Calculations on the (311) surface of Sc2GaAl (Fm-3m) with r²SCAN+rVV10 yield a specific surface energy of 1.6 J m⁻². With DFT-PBEsol, we obtain for Li16Cu5Al11 (F-43m, no. 216) (wavelength: 633, thickness: 10) a polarization-dependent reflectance difference (633 nm) of 0 points and an a* − b* of 27. With DFT-r2SCAN, we obtain for TlAuGeTe3 (I422) a formation energy per atom of -0.2 eV/atom. With DFT-r2SCAN, we obtain for SrTe2 (Pa-3, no. 205) a magnetic moment per atom of 0.0 μB/atom. With DFT-r2SCAN, we obtain for GeO2(100) surface (C2/m, no. 12) an ionization potential (IP) of 8.8 eV. With DFT-r2SCAN, we obtain for NaPd3Hg5 (P6/mmm, no. 191) a computed band-gap energy of 0.0 eV. Calculations on CaGeN2 (Pna21) with DFT-r2SCAN yield a static dielectric constant κ of 12. Calculations on TmAgPo2 (P-3m1, no. 164) with r²SCAN+rVV10 yield a V/N of 30 Å³ per atom. With r²SCAN+rVV10, we obtain for Os3O8Br2 (I4/mmm, no. 139) a magnetic moment per atom of 0.0 μB/atom. Calculations on Ca2PbS3 (Cmcm, no. 63) with r²SCAN+rVV10 yield an electron density-of-states effective mass of 1.03 m0, a valence-band DOS effective mass of 1.27 m0, a minimum interband spacing to the next-higher band over near-edge electron states of 0.00 eV, a m*_e along the lightest axis of 0.15 m0, a largest principal value of the conduction-band effective mass tensor of 3.91 m0 and an energy separation between the CBM and the opposite-spin conduction band edge of 0.00 eV. With r²SCAN+rVV10, we obtain for ordered In0.2Al0.8As(601) surface (C222_1, no. 20) (remark: may be polar) a specific surface energy of 1.0 J m⁻². Calculations on Fe3RuB16 (P2/m, no. 10) with DFT-r2SCAN (remark: the magnetic order is undecided) yield a max. atomic moment of 0.44 μB, a magnetization of 0.09 T, an abs((N_↑ − N_↓)/(N_↑ + N_↓)) at E_F of 64 % and an energy advantage of parallel spin alignment over the best alternative arrangement of 3 meV per magnetic atom. Calculations on Ba2Fe4OS5 (Pmm2, no. 25) with DFT-r2SCAN yield a compression modulus of 48 GPa. Calculations on Re3Ru2OsB9 (R3m) with r²SCAN, with independent particles yield a k_film(248 nm) of 2.36 and a refractive index n of the film at 248 nm of 2.89. With DFT-HSE06, we obtain for spinel ZnIn2S4 a formation energy per atom of -0.8 eV/atom. With strained cells' stresses (r²SCAN), we obtain for demicheleite-(I) (BiSI) (Pnma, no. 62) (temperature: 900, bands: hse06, carriers: electrons, doping: 19) a longitudinal (P-wave) modulus fed into AMSET of 25 GPa. With r²SCAN, from the Fermi surface, we obtain for AgAl3 (Pm-3m, no. 221) a directionally averaged Drude plasma energy of 10.51 eV. With the bands' velocities (r²SCAN, with PBEsol's spin-orbit correction), we obtain for ordered W0.5Mo0.5 (Cmmm, no. 65) an unscreened plasma frequency (r2SCAN, spin-orbit corrected where applicable) of 7.58 eV. Calculations on C16H20B2N2 (P-1) with the Bethe-Salpeter equation (on r²SCAN's bands) yield a BSE-calculated electron–hole binding energy of the lowest-lying spin-singlet exciton of 0.852 eV, an E(S_1) − E(T_1) of 1737.8 meV, a lowest bright exciton oscillator strength for optimally polarised light of 3.9 per nm³, a total oscillator strength of the first bright excitonic transition of 1.31 per nm³, an offset above S_1 of the lowest singlet exciton that is not optically dark of 0.000 meV and an E(first bright exciton) − E(S_1) of 0.000 meV. Calculations on Na2AgCu3O6 (P-1, no. 2) with r²SCAN+U yield a shear modulus of elasticity of 31 GPa and a Young modulus of 84 GPa. With HSE06, with a core hole, we obtain for Sn3W2O9 (P63/m) (element: O) a HSE06 range of O 1s core-level binding energies over all sites of 0.88 eV. Calculations on KBiP2S6 (P2_1, no. 4) with r²SCAN, static, by perturbation theory yield a maximum static SHG coefficient for parallel polarizations of 52.17 pm/V and a static Kurtz–Perry effective NLO coefficient d_KP of 24.40 pm/V. Calculations on GaSCl (Pnnm, no. 58) with HSE06+D3 yield a formation energy per atom of -1.1 eV/atom. Calculations on GeSb2Se4 (R3m) with r²SCAN+rVV10 yield a compression modulus of 37 GPa.